Calculated properties

LaAlTa₂S₈ [Cm], -3% biaxial strain in (001), no Poisson relaxation / r²SCAN (remark: doubtful: it includes the strain energy of another functional's geometry) / energy relative to the unstrained structure: 13.24 meV atom⁻¹
HgCdSTe [R3m] / Stillinger-Weber (force field) / bulk modulus B0: 48 GPa
WReS3Te [P21/m] / r²SCAN+rVV10 / crystal density: 8.235 g/cc / average distance from each atom to its closest neighbor: 2.435 Å / a-axis lattice constant: 5.678 Å / lattice parameter b: 3.200 Å / cell parameter along the c axis: 13.18 Å / β angle of the conventional unit cell: 91.33 degrees
PtPd₃Si₄ [P4mm] / PBE / cell volume per atom: 15 Å3/atom
CuGaSi [P4/nmm], -4.5% biaxial strain in (001), no Poisson relaxation / r²SCAN / density of states within about 0.2 eV of the Fermi energy: 0.216 states/eV per atom
galaxite (manganese aluminum oxide) / PBE (remark: not the ground state; doubtful: it includes the strain energy of another functional's geometry) / heat of formation: -2.6 eV/atom; vs measured: formation enthalpy -3.1099 eV/atom (cubic, 298 K)
Sr₂FePtO₆ [P4/mmm] / PET-OMat-S (machine-learned potential) / C44: 68.00 GPa
CsCl-type thallous bromide / optB88-vdW (remark: without LO-TO splitting) / highest-frequency Γ mode without LO–TO splitting: 49 cm⁻¹; vs measured: zone-centre TO phonon 43 cm⁻¹ (table mostly at 300 K)
SnGeN2 [Ima2], -0.75% biaxial strain in the (001) plane / GLLB-SC / me*: 0.28 m_0
W₃MnCo₄P₄ [Pm], (010)-plane biaxial strain: +0.8% / MACE-MPA-0 (machine-learned potential) / cell volume per atom: 12 Å3/atom
Cd₂GaNbO₆ [P4/mmm] / PBEsol / cell volume per atom: 12 Å3/atom
LiAgMn₂F₆ [P2₁/m] / PBE+U / cell volume per atom: 13 Å3/atom
Pt₃Cu₂Hg₃ [P4mm], (001)-plane biaxial strain: +1% / PBEsol / density of states within about 0.2 eV of the Fermi energy: 0.346 states/eV per atom / energy relative to the unstrained structure: 0.906 meV atom⁻¹ / mean in-plane normal stress in the tension-positive convention: 1.132 GPa
Mn₂CoNiSb₂ [R3m], (11-20)-plane biaxial strain: +0.8% / PBE (remark: doubtful: the average over energy may be far from the value at the Fermi level itself, and can even change the other way) / density of states within about 0.2 eV of the Fermi energy: 0.413 states/eV per atom / spin polarisation near the Fermi level: 80.00 %
Sc₂InAlN₄ [C2/m] / PBE / heat of formation: -1.1 eV/atom
Ni₃Sb [Pm-3m] / PBE / C44: 66.31 GPa / polycrystalline Poisson's ratio ν (Hill average): 0.333 / polycrystalline P-wave velocity: 5.116 km/s / shear sound speed (polycrystalline): 2.558 km/s / θD from elastic constants: 363.1 K
Sn7Si5 [P3m1], at 1.5 GPa / PBEsol / a-axis lattice constant: 4.207 Å / cell parameter along the c axis: 21.32 Å / crystal density: 4.936 g/cc / average distance from each atom to its closest neighbor: 2.568 Å / shortest bond length from Sn to its first coordination sphere: 2.577 Å / distance from tin to the furthest atom in its first coordination sphere: 2.759 Å
barium aluminum niobate [P4/mmm] / GW (G0W0 from PBE) / calculated minimum direct band gap: 2.312 eV
Cd₄S₂TeSe [Pm], ordered Pm structure with 46% unlike-atom pairs / Stillinger-Weber (force field) / cell volume per atom: 28 Å3/atom
SnSi₃ [P-4m2] / r²SCAN / me*: 0.26 m_0
AuNiCu₄Ga₄ [P4mm] / PBEsol / crystal density: 9.694 g/cc / average distance from each atom to its closest neighbor: 2.523 Å / a-axis lattice constant: 3.163 Å / cell parameter along the c axis: 13.51 Å / average Au-site bond length (14 nearest neighbors): 2.896 Å
Ti3TaNb4Ru8 [P4mm], at 4 GPa / r²SCAN / cell volume per atom: 15 Å3/atom
Sc₂NiSe₄ [Fd-3m] / PBEsol (remark: not the ground state) / density of states within about 0.4 eV of the Fermi energy: 0.681 states/eV per atom / spin polarisation near the Fermi level: -54.98 % / max. atomic spin moment ms: 0.956 μ_B
HfTiZr₂O₈ [I-42m] / PET-OMAD-S+D3(BJ) (machine-learned potential) / cell volume per atom: 11 Å3/atom